Sc8AsP5S2 [Immm] was studied in PBEsol, where its heat of formation equals -1.70 eV atom⁻¹. Lu2MnIr4As3 [P-4m2] (on the lattice of La2MnIr4As3) was studied in HSE06, where its calculated energy gap equals 0.00 eV. Within HSE06, As<sub>2</sub>Cu<sub>2</sub>LaNa [P-3m1] is found to have a calculated energy gap of 0.00 eV. Within WC, Hg4PbSe2Te3 [R3m] is found to have an atomic volume of 35.3 Å³/atom.